Computed values

* SrMg4SO4 (C2/m): PBEsol calculated band-gap energy 2.00 eV